When the first-order saddle point for formation of SiCl(CH2)(CH3)2 and HCl from SiCl(CH3)3 and atomic Cl via gas-phase abstraction (doublet path) is calculated with ωB97X-D3(BJ), the imaginary frequency ν‡ (absolute value) is 1087 cm^-1, the Hirshfeld charge of the first reactant fragment is 0.18 e and the net spin population on the first reactant fragment is 0.65. When the RuCl4 + SiH2I2 → RuCl3I + SiH2ClI TS (ligand exchange, gas phase) (singlet path) is calculated with ωB97X-D3(BJ), the imaginary frequency ν‡ (absolute value) is 92 cm^-1 and the Hirshfeld charge of the first reactant fragment is 0.01 e. We ran ωB97X-D3(BJ) on the transition state of the gas-phase oxidative addition Cu(hfac) + CH3OH → CuH(CH3O)(hfac) (singlet path; hfac: hexafluoroacetylacetonate) and found that its imaginary frequency ν‡ (absolute value) is 38 cm^-1 and its Hirshfeld charge of the first reactant fragment is 0.22 e. We ran ωB97X-D3(BJ) on the transition state of the gas-phase abstraction Al(CH3CH(CH3)O)(CH3)2 + F → Al(CH3C(CH3)O)(CH3)2 + HF (doublet path) and found that its imaginary frequency ν‡ (absolute value) is 334 cm^-1, its bond length d_Al–F of the additional bond between the two reacting species is 1.82 Å, its Mayer bond index of the additional Al–F bond joining the two reactants is 0.65, its Hirshfeld charge of the first reactant fragment is 0.20 e and its net spin population on the first reactant fragment is 0.90. When the first transition state of Al-N bond breaking in the wet etching of AlN by aqueous H2PO4⁻ (cluster model Al(OH)2(H2O)-NHAl(OH)2(H2O)) (3 further explicit waters, etchant at 1 mol/L, a path on which the metal first binds the new group; at this point: Al-O forms) is calculated with B3LYP-D4/C-PCM, the imaginary frequency (absolute value) is 100 cm^-1, the bond-forming Al–O distance is 2.451 Å and the angle between the forming bond and the leaving-group bond is 81 deg. We ran ωB97X-D3(BJ) on the transition state of the gas-phase insertion Ru(CH3)Cp(CO)2 + SiF2 → Ru(SiF2CH3)Cp(CO)2 (singlet path, step 1 of 2) and found that its imaginary frequency ν‡ (absolute value) is 194 cm^-1 and its Hirshfeld charge of the first reactant fragment is 0.12 e. When the transition state of the gas-phase reaction Ru(cyclo[CHCHCHCHN])(EtCp) + C6H5OH → Ru(OC6H5)(cyclo[CHCHCHCHN]) + EtCpH (singlet path; second reactant: a molecular model of a phenolic hydroxyl; surface modeled: an oxidised carbon mask, or a resist; EtCpH: 1-ethylcyclopentadiene) is calculated with ωB97X-D3(BJ), the imaginary frequency ν‡ (absolute value) is 1262 cm^-1 and the Hirshfeld charge of the first reactant fragment is 0.13 e. When TS2 (Ta–O bond cleavage, Ta2O5 model cluster TaO(OH)2-OTaO(OH)2, aqueous F⁻ etchant) (3 further explicit waters, etchant at 1 mol/L, a path on which the metal first binds the new group; at this point: Ta-O breaks) is calculated with B3LYP-D4/C-PCM, the imaginary frequency (absolute value) is 42 cm^-1. We ran ωB97X-D3(BJ) on the transition state of the gas-phase protolysis Pt(MeCp)(CH3)3 + (CH3)2NNH2 → Pt(CH3N(CH3)NH)(MeCp)(CH3)2 + CH4 (singlet path) and found that its imaginary frequency ν‡ (absolute value) is 1557 cm^-1 and its Hirshfeld charge of the first reactant fragment is -0.09 e. When the transition state of the gas-phase ligand exchange SiH3N(CH3)2 + Ga(CH3)3 → SiH2(CH3)(N(CH3)2) + GaH(CH3)2 (singlet path) is calculated with ωB97X-D3(BJ), the imaginary frequency ν‡ (absolute value) is 195 cm^-1, the bond length d_Si–Ga of the additional bond between the two reacting species is 2.61 Å, the Mayer bond index of the additional Si–Ga bond joining the two reactants is 0.27 and the Hirshfeld charge of the first reactant fragment is -0.02 e. When the transition state of the gas-phase reaction CoCp2 + Si(OCH3)(OSiH3)3 → Co(CH3O)Cp + Si(OSiH3)3(cyclo[CHCHCHCHCH]) (doublet path, step 2 of 2; second reactant: a molecular model of a methoxy group; surface modeled: silica) is calculated with ωB97X-D3(BJ) (remark: another of the model's groups binds in the highest saddle, which may lie too low; spin-contaminated), the imaginary frequency ν‡ (absolute value) is 95 cm^-1, the bond length d_Co–O of the additional bond between the two reacting species is 2.33 Å, the Mayer bond index of the additional Co–O bond joining the two reactants is 0.16, the Hirshfeld charge of the first reactant fragment is 0.26 e and the net spin population on the first reactant fragment is 0.97. When the transition state of the gas-phase ligand exchange Ni(Me-amd)2 + SiH2Cl2 → Ni(Me-amd)Cl + SiH2ClN(C(CH3)(NCH3))(CH3) (singlet path; Me-amd: N,N'-dimethylacetamidinate) is calculated with ωB97X-D3(BJ) (remark: spin-contaminated), the imaginary frequency ν‡ (absolute value) is 64 cm^-1, the Hirshfeld charge of the first reactant fragment is 0.34 e and the absolute net spin population of the first-reactant fragment is 0.05. We ran ωB97X-D3(BJ) on the transition state of the gas-phase reaction CoCp2 + Si(NH2)4 → Co(NH2)Cp + Si(NH2)3(cyclo[CHCHCHCHCH]) (doublet path; second reactant: a molecular model of an amino group; surface modeled: silicon nitride) (remark: another of the model's groups binds in the highest saddle, which may lie too low) and found that its imaginary frequency ν‡ (absolute value) is 176 cm^-1, its bond length d_Co–N of the additional bond between the two reacting species is 1.99 Å, its Mayer bond index of the additional Co–N bond joining the two reactants is 0.56, its Hirshfeld charge of the first reactant fragment is -0.23 e and its net spin population on the first reactant fragment is 1.00. We ran ωB97X-D3(BJ) on the transition state of the gas-phase oxidative addition MoHCp(CO)2 + H2 → MoH3Cp(CO)2 (singlet path, step 2 of 2) and found that its imaginary frequency ν‡ (absolute value) is 536 cm^-1 and its Hirshfeld charge of the first reactant fragment is 0.06 e. When the transition state of the gas-phase protolysis Ir(cod)Cp + HI → Ir(cod)I + CpH (singlet path; cod: 1,5-cyclooctadiene) is calculated with ωB97X-D3(BJ), the imaginary frequency ν‡ (absolute value) is 209 cm^-1 and the Hirshfeld charge of the first reactant fragment is 0.59 e. When the transition state of the gas-phase ligand exchange PtH(CH3)(cod) + AlH3 → PtH2(cod) + AlH2(CH3) (singlet path, step 1 of 2; cod: 1,5-cyclooctadiene) is calculated with ωB97X-D3(BJ), the imaginary frequency ν‡ (absolute value) is 132 cm^-1, the bond length d_Pt–Al of the additional bond between the two reacting species is 2.64 Å, the Mayer bond index of the additional Pt–Al bond joining the two reactants is 0.38 and the Hirshfeld charge of the first reactant fragment is 0.32 e. We ran ωB97X-D3(BJ) on the gas-phase Sc(N(CH3)2)3/SiH4 silylation transition state leading to Sc(N(CH3)2)2(SiH3) + HN(CH3)2 (singlet path) and found that its imaginary frequency ν‡ (absolute value) is 1275 cm^-1, its bond length d_Sc–H of the additional bond between the two reacting species is 2.00 Å, its Mayer bond index of the additional Sc–H bond joining the two reactants is 0.20 and its Hirshfeld charge of the first reactant fragment is 0.04 e. When the transition state of the gas-phase protolysis Zr(CH3O)Cl3 + CH3OH → Zr(CH3O)2Cl2 + HCl (singlet path) is calculated with ωB97X-D3(BJ), the imaginary frequency ν‡ (absolute value) is 258 cm^-1 and the Hirshfeld charge of the first reactant fragment is 0.00 e. We ran ωB97X-D3(BJ) on the WO2Cl2 + BBr3 → WO2BrCl + BBr2Cl TS (ligand exchange, gas phase) (singlet path, step 2 of 2) and found that its imaginary frequency ν‡ (absolute value) is 131 cm^-1 and its Hirshfeld charge of the first reactant fragment is 0.03 e. We ran ωB97X-D3(BJ) on the TaBr3I2 + HI → TaBr2I3 + HBr TS (protolysis, gas phase) (singlet path) and found that its imaginary frequency ν‡ (absolute value) is 526 cm^-1 and its Hirshfeld charge of the first reactant fragment is -0.04 e. When the second transition state in the aqueous cleavage of the Ti-N bond of Ti(OH)3-NHTi(OH)3 (a cluster model of the oxidised surface of a nitride of Ti) by HF2⁻ (3 further explicit waters, etchant at 1 mol/L, a path on which the metal first binds the new group; at this point: Ti-F forms) is calculated with B3LYP-D4/C-PCM, the imaginary frequency (absolute value) is 85 cm^-1 and the angle between the forming bond and the leaving-group bond is 73 deg. We ran ωB97X-D3(BJ) on the transition state of the gas-phase protolysis Pt(CH3O)(CH3)2Cp + CH3OH → Pt(CH3O)2(CH3)Cp + CH4 (singlet path) and found that its imaginary frequency ν‡ (absolute value) is 1023 cm^-1, its bond length d_Pt–H of the additional bond between the two reacting species is 1.85 Å, its Mayer bond index of the additional Pt–H bond joining the two reactants is 0.14 and its Hirshfeld charge of the first reactant fragment is 0.17 e. When the transition state of the gas-phase abstraction Ru(dmbd)(CO)3 + O → Ru(CH3C(CH2)C(CH2)CH2)(CO)3 + OH (triplet path; dmbd: 2,3-dimethylbutadiene) is calculated with ωB97X-D3(BJ), the imaginary frequency ν‡ (absolute value) is 1879 cm^-1, the bond length d_Ru–O of the additional bond between the two reacting species is 1.99 Å, the Mayer bond index of the additional Ru–O bond joining the two reactants is 0.85, the Hirshfeld charge of the first reactant fragment is 0.36 e and the net spin population on the first reactant fragment is 1.39. We ran ωB97X-D3(BJ) on the transition state of the gas-phase protolysis TaH3Cp2 + CH3CH2OH → TaH2(CH3CH2O)Cp2 + H2 (singlet path) and found that its imaginary frequency ν‡ (absolute value) is 744 cm^-1, its bond length d_Ta–H of the additional bond between the two reacting species is 2.12 Å, its Mayer bond index of the additional Ta–H bond joining the two reactants is 0.20 and its Hirshfeld charge of the first reactant fragment is 0.20 e. We ran ωB97X-V on the transition state of the gas-phase silylation WOF4 + SiH2Cl2 → WO(SiHCl2)F3 + HF (singlet path) and found that its imaginary frequency ν‡ (absolute value) is 1178 cm^-1, its bond length d_W–H of the additional bond between the two reacting species is 1.99 Å, its Mayer bond index of the additional W–H bond joining the two reactants is 0.20 and its Hirshfeld charge of the first reactant fragment is -0.10 e. When the transition state of the gas-phase silylation MoCp2Cl2 + SiH4 → Mo(SiH3)CpCl2 + CpH (triplet path) is calculated with ωB97X-D3(BJ), the imaginary frequency ν‡ (absolute value) is 787 cm^-1, the bond length d_Mo–H of the additional bond between the two reacting species is 1.75 Å, the Mayer bond index of the additional Mo–H bond joining the two reactants is 0.35, the bond length d_Cl–Si of the additional bond between the two reacting species is 2.84 Å, the Mayer bond index of the additional Cl–Si bond joining the two reactants is 0.14 and the Hirshfeld charge of the first reactant fragment is 0.05 e. We ran ωB97X-D3(BJ) on the HfH2(CH3O)2 + H2 → HfH3(CH3O) + CH3OH TS (protolysis, gas phase) (singlet path) and found that its imaginary frequency ν‡ (absolute value) is 1116 cm^-1, its bond length d_Hf–H of the additional bond between the two reacting species is 2.11 Å, its Mayer bond index of the additional Hf–H bond joining the two reactants is 0.20 and its Hirshfeld charge of the first reactant fragment is 0.03 e. We ran ωB97X-D3(BJ) on the transition state for the insertion reaction SiBr4 + SiF2 → SiBr3SiBrF2 in the gas phase (singlet path) and found that its imaginary frequency ν‡ (absolute value) is 136 cm^-1 and its Hirshfeld charge of the first reactant fragment is -0.01 e. When the first transition state of In-O bond breaking in the wet etching of In2O3 by aqueous HF2⁻ (cluster model InF2(H2O)-OIn(OH)2(H2O)) (3 further explicit waters, etchant at 1 mol/L, a path on which the metal first binds the new group; at this point: In-F forms) is calculated with B3LYP-D4/C-PCM, the imaginary frequency (absolute value) is 105 cm^-1 and the bond-forming In–F distance is 2.541 Å. When the transition state of the gas-phase ligand exchange SiH(N(CH3)2)3 + SiH2Cl2 → SiHCl(N(CH3)2)2 + SiH2ClN(CH3)2 (singlet path) is calculated with ωB97X-D3(BJ), the imaginary frequency ν‡ (absolute value) is 61 cm^-1 and the Hirshfeld charge of the first reactant fragment is 0.08 e. When the transition state of the gas-phase reaction Ru(C2H5)Cp(CO)2 + Si(NH2)4 → Ru(C2H5)(NH2)(CO)2 + Si(NH2)3(cyclo[CHCHCHCHCH]) (singlet path, step 1 of 2; second reactant: a molecular model of an amino group; surface modeled: silicon nitride) is calculated with ωB97X-D3(BJ) (remark: another of the model's groups binds in the highest saddle, which may lie too low), the imaginary frequency ν‡ (absolute value) is 109 cm^-1, the bond length d_Ru–N of the additional bond between the two reacting species is 2.16 Å, the Mayer bond index of the additional Ru–N bond joining the two reactants is 0.46 and the Hirshfeld charge of the first reactant fragment is -0.01 e. We ran ωB97X-D3(BJ) on the Al(CH3)2Cl + CH3SH → Al(CH3S)(CH3)Cl + CH4 TS (protolysis, gas phase) (singlet path) and found that its imaginary frequency ν‡ (absolute value) is 1240 cm^-1, its bond length d_Al–H of the additional bond between the two reacting species is 1.83 Å, its Mayer bond index of the additional Al–H bond joining the two reactants is 0.15 and its Hirshfeld charge of the first reactant fragment is -0.08 e.